Computed values

Within LC-ωPBE-D3(BJ)/SMD//B3LYP-D4, Ti–O bond cleavage in Ti(OH)3-OTi(OH)3 (a cluster model of TiO2) by HF2⁻ in aqueous solution (plus 4 explicit H2O, etchant conc. 1 M, route beginning with attachment of the incoming group to the metal) (remark: this method missed its lab check; includes the metal's uptake of water; the metal may hold too few waters; forms with a further bridge, which can be much lower, were left out) is found to have a ΔG of the reactant complex vs. separated reactants (25 °C) of -1.4 kJ/mol, a free energy of the Ti–F bond-forming transition state TS1 relative to the isolated reactants at 25 °C of 3.8 kJ/mol, a ΔG for forming the first intermediate, with the bond unbroken and a new non-water ligand on the metal, from the separate reactants at 25 °C of -31.3 kJ/mol, a Gibbs free energy of TS2 (Ti–F bond formation) relative to the separated reactants at 25 °C of -12.5 kJ/mol, a ΔG of the second intermediate vs. separated reactants (bond intact, new ligand other than H2O on the metal, 25 °C) of -53.8 kJ/mol and a Gibbs energy ΔG of the Ti–O bond-breaking transition state TS3 at 25 °C referenced to infinitely separated reactants of -18.3 kJ/mol. Within LC-ωPBE-D3(BJ)/SMD//B3LYP-D4, the aqueous cleavage of the Ge-O bond of Ge(OH)3-OGe(OH)3 (a cluster model of GeO2) by H3PO4 (6 further explicit waters, etchant at 1 mol/L, associative path) (remark: this method missed its lab check) is found to have a ΔG of the reactant complex vs. separated reactants (25 °C) of 15.1 kJ/mol, a free energy of the Ge–O bond-forming transition state TS1 relative to the isolated reactants at 25 °C of 41.3 kJ/mol, a Gibbs free energy of the first intermediate (adduct) relative to the separated reactants at 25 °C of 31.8 kJ/mol, a G(INT2, adduct) − G(separated reactants) at 25 °C of 31.6 kJ/mol and a product-complex free energy at 25 °C, referenced to the free reactants of 6.5 kJ/mol. Within ωB97M-V/SMD//B3LYP-D4, the aqueous cleavage of the W-O bond of WO2(OH)-OWO2OH (a cluster model of WO3) by HF2⁻ (6 further explicit waters, etchant at 1 mol/L, a path on which the metal first binds the new group) (remark: this method missed its lab check; includes the metal's uptake of water; the metal may hold too few waters; forms with a further bridge, which can be much lower, were left out) is found to have a ΔG of the reactant complex vs. separated reactants (25 °C) of -74.3 kJ/mol, a ΔG‡(TS1) vs. separated reactants (W–F formation + H transfer, 25 °C) of -53.5 kJ/mol, a ΔG for forming the first intermediate, with the bond unbroken and a new non-water ligand on the metal, from the separate reactants at 25 °C of -87.0 kJ/mol, a ΔG‡ of TS2 (W–F bond making with H transfer, 25 °C) measured from the separated reactants of -63.2 kJ/mol, a ΔG of the second intermediate vs. separated reactants (bond intact, new ligand other than H2O on the metal, 25 °C) of -105.8 kJ/mol and a Gibbs energy ΔG of the W–O bond-breaking transition state TS3 at 25 °C referenced to infinitely separated reactants of -56.7 kJ/mol. Si–N bond cleavage in Si(CH3)(OH)2-NHSiH3 (a cluster model of SiCN) by H2PO4⁻ in aqueous solution (3 added explicit waters, c(etchant) = 1 mol/L, along the associative path) was studied in LC-ωPBE-D3(BJ)/SMD//B3LYP-D4 (remark: this method missed its lab check), where its ΔG of the reactant complex vs. separated reactants (25 °C) equals 10.5 kJ/mol, its free energy of the Si–O bond-forming transition state TS1 relative to the isolated reactants at 25 °C equals 65.3 kJ/mol, its ΔG_IM relative to the sum of the isolated reactants (adduct intermediate, T = 25 °C) equals 19.2 kJ/mol, its Gibbs energy of the Si–N cleavage transition state (TS2) at 25 °C measured from the reactants at infinite separation equals 23.2 kJ/mol and its product-complex free energy at 25 °C, referenced to the free reactants equals -16.4 kJ/mol. the acid hydrolysis of the Ge-H bond of Ge(SiH3)3-H (a cluster model of SiGe) with H3O⁺ in aqueous solution (direct mechanism with no adduct intermediate, 3 additional explicit waters, etchant concentration 1 mol/L) was studied in LC-ωPBE-D3(BJ)/SMD//B3LYP-D4 (remark: this method missed its lab check), where its ΔG of the reactant complex vs. separated reactants (25 °C) equals 33.0 kJ/mol, its transition-state Gibbs energy with respect to the separated reactants at 25 °C (Ge-O bond forming, Ge-H bond breaking, hydrogen transfer) equals 156.5 kJ/mol and its product-complex free energy at 25 °C, referenced to the free reactants equals 48.6 kJ/mol. the attack of HCl on Sn(CH3)2(OH)-OSn(OH)2CH3 (a cluster representing a tin-oxo resist) that breaks the Sn–O bond in water (3 additional explicit water molecules, 1 M preassociated etchant, incoming ligand binds to the metal first) was studied in r²SCAN-D4/SMD//B3LYP-D4 (remark: this method missed its lab check; includes the metal's uptake of water; the metal may hold too few waters; forms with a further bridge, which can be much lower, were left out), where its ΔG of the reactant complex vs. separated reactants (25 °C) equals -50.5 kJ/mol, its Gibbs free energy of the intermediate (bond intact, new non-water ligand on the metal) relative to the separated reactants at 25 °C equals -52.5 kJ/mol and its product-complex free energy at 25 °C, referenced to the free reactants equals -43.2 kJ/mol. the aqueous cleavage of the Sn-O bond of Sn(OH)3-OSn(OH)2CH3 (a cluster model of a tin-oxo resist) by acid hydrolysis with H3O⁺ (reactants plus 3 explicit H2O, etchant conc. 1 M, hydrolysis route) was studied in ωB97M-V/SMD//B3LYP-D4 (remark: this method missed its lab check; includes the metal's uptake of water; the metal may hold too few waters; forms with a further bridge, which can be much lower, were left out), where its ΔG of the reactant complex vs. separated reactants (25 °C) equals -65.9 kJ/mol, its ΔG‡ (Sn–O cleavage, 25 °C, vs. separated reactants) equals -30.9 kJ/mol and its product-complex free energy at 25 °C, referenced to the free reactants equals -53.3 kJ/mol. Within r²SCAN-D4/SMD//B3LYP-D4, In-N bond breaking by H2O in the water-solvated In(OH)2(H2O)-NHIn(OH)2(H2O) cluster model of InN (extra explicit H2O: 3, medium: pure water, reaction: hydrolysis) (remark: this method missed its lab check; includes the metal's uptake of water; the metal may hold too few waters; forms with a further bridge, which can be much lower, were left out) is found to have a ΔG of the reactant complex vs. separated reactants (25 °C) of -46.1 kJ/mol, a free energy of the activated complex relative to the isolated reactants, In-N rupture and H transfer, 25 °C of 4.8 kJ/mol and a product-complex free energy at 25 °C, referenced to the free reactants of -53.8 kJ/mol. the wet-chemical oxidation of silicon by an aqueous HF/H2O2 mixture as modeled at the Si-Si bond of the SiH(SiH3)(OH)-SiH3 cluster (microsolvated by 3 additional waters, 1 M etchant with its components preassociated, oxidation in a single step) was studied in DLPNO-CCSD(T)/CBS//B3LYP-D4 plus ωB97M-V/SMD solvation (remark: this method missed its lab check), where its ΔG of the reactant complex vs. separated reactants (25 °C) equals 21.6 kJ/mol, its Gibbs free energy of activation from the separated reactants, 2 × Si–O formed, Si–Si and O–O broken, 3 H transferred, T = 25 °C equals 98.4 kJ/mol and its product-complex free energy at 25 °C, referenced to the free reactants equals -518.0 kJ/mol. the aqueous-phase reaction of H2O with SiF3-SiH(SiH3)2 (Si cluster model) that breaks the Si-Si bond (extra explicit H2O: 3, medium: pure water, mechanism: associative) was studied in ωB97M-V/SMD//B3LYP-D4 (remark: this method missed its lab check), where its ΔG of the reactant complex vs. separated reactants (25 °C) equals 19.2 kJ/mol, its free energy of the Si–O bond-forming transition state TS1 relative to the isolated reactants at 25 °C equals 24.8 kJ/mol, its Gibbs free energy of the first intermediate (adduct) relative to the separated reactants at 25 °C equals 10.3 kJ/mol, its Gibbs free energy of TS2 (Si–O bond formation) relative to the separated reactants at 25 °C equals 36.6 kJ/mol, its G(INT2, adduct) − G(separated reactants) at 25 °C equals 23.3 kJ/mol and its TS3 free energy vs. free reactants (H transfer with Si-O bond rupture, 25 °C) equals 35.4 kJ/mol. the aqueous cleavage of the Ge-Si bond of Ge(OH)-Si at a corner of a ten-atom cage cut from silicon and capped with H, as on a (111) face, with Si elsewhere (a cluster model of SiGe) by HF2⁻ (direct mechanism with no adduct intermediate, 3 additional explicit waters, etchant concentration 1 mol/L) was studied in LC-ωPBE-D3(BJ)/SMD//B3LYP-D4 (remark: this method missed its lab check), where its ΔG of the reactant complex vs. separated reactants (25 °C) equals 23.7 kJ/mol, its ΔG‡ relative to separated reactants (Ge–F forming, Ge–Si breaking, 2 H transfers, 25 °C) equals 167.7 kJ/mol and its product-complex free energy at 25 °C, referenced to the free reactants equals 31.5 kJ/mol. Within ωB97M-V/C-PCM//B3LYP-D4, the cleavage of the In–O bond by H3PO4 in water for the In(OH)F(H2O)-OIn(OH)2(H2O) cluster model of In2O3 (plus 3 explicit H2O, etchant conc. 1 M, route beginning with attachment of the incoming group to the metal) (remark: this method missed its lab check; includes the metal's uptake of water; the metal may hold too few waters; forms with a further bridge, which can be much lower, were left out) is found to have a ΔG of the reactant complex vs. separated reactants (25 °C) of -111.8 kJ/mol, a free energy of the In–O bond-forming transition state TS1 relative to the isolated reactants at 25 °C of -100.9 kJ/mol, a Gibbs energy of the In–O cleavage transition state (TS2) at 25 °C measured from the reactants at infinite separation of -105.6 kJ/mol and a product-complex free energy at 25 °C, referenced to the free reactants of -103.0 kJ/mol. Si(CH3)(OH)2–OSiH3 + HF (aqueous Si–O cleavage, low-k organosilicate cluster model) (6 added explicit waters, c(etchant) = 1 mol/L, along the associative path) was studied in PBE0-D3(BJ)/SMD//B3LYP-D4 (remark: this method missed its lab check), where its ΔG of the reactant complex vs. separated reactants (25 °C) equals 13.9 kJ/mol, its free energy of the Si–F bond-forming transition state TS1 relative to the isolated reactants at 25 °C equals 62.3 kJ/mol, its ΔG_IM relative to the sum of the isolated reactants (adduct intermediate, T = 25 °C) equals 51.3 kJ/mol, its ΔG‡ of the second TS (Si–O scission with H transfer, 25 °C) measured from the separated reactants equals 58.3 kJ/mol and its product-complex free energy at 25 °C, referenced to the free reactants equals 10.4 kJ/mol. the wet-etch step in which OH⁻ breaks the Ge-Ge bond of GeH-Ge at a corner of a ten-atom germanium cluster terminated by H (cluster model of the (111) Ge face), in aqueous solution (direct mechanism with no adduct intermediate, 3 additional explicit waters, etchant concentration 1 mol/L) was studied in LC-ωPBE-D3(BJ)/SMD//B3LYP-D4 (remark: this method missed its lab check), where its ΔG of the reactant complex vs. separated reactants (25 °C) equals 25.1 kJ/mol, its Gibbs free energy of the intermediate (bond cleaved, new group on the central atom) relative to the separated reactants at 25 °C equals 111.7 kJ/mol, its Gibbs free energy of the second transition state (H transfer) relative to the separated reactants at 25 °C equals 139.4 kJ/mol and its product-complex free energy at 25 °C, referenced to the free reactants equals 53.8 kJ/mol. Within DLPNO-CCSD(T)/CBS//B3LYP-D4 plus ωB97M-V/SMD solvation, acid hydrolysis of the Si–C bond in the low-k organosilicate cluster model Si(OH)3-CH3 by aqueous H3O⁺ (1 further explicit water, etchant at 1 mol/L, dissociative path) (remark: this method missed its lab check; with so few waters the separated reactants lie too high, so the etchant seems too reactive) is found to have a ΔG of the reactant complex vs. separated reactants (25 °C) of 19.2 kJ/mol, a Gibbs energy of the first transition state relative to the separated reactants (Si-C breaks and H transfer, 25 °C) of 164.6 kJ/mol, a Gibbs energy of the first intermediate relative to the separated reactants (with the bond broken and nothing in its place, 25 °C) of 134.3 kJ/mol, a free-energy change at 25 °C from the separated reactants to the second intermediate (in which the bond is broken and the site left vacant) of 140.6 kJ/mol and a product-complex free energy at 25 °C, referenced to the free reactants of -46.4 kJ/mol. Al–N oxidation by H2O2(aq) in AlN modeled as the Al(OH)2(H2O)-NH2 cluster (multistep oxidation in 1 M etchant with 3 extra explicit solvent waters) was studied in ωB97M-V/C-PCM//B3LYP-D4 (remark: this method missed its lab check; includes the metal's uptake of water; the metal may hold too few waters), where its ΔG of the reactant complex vs. separated reactants (25 °C) equals -2.0 kJ/mol, its Gibbs free energy of the first transition state (Al-O bond formation and 2 H transfers) relative to the separated reactants at 25 °C equals 42.8 kJ/mol, its Gibbs free energy of the intermediate (bond intact, new non-water ligand on the metal) relative to the separated reactants at 25 °C equals 16.9 kJ/mol and its product-complex free energy at 25 °C, referenced to the free reactants equals -102.1 kJ/mol.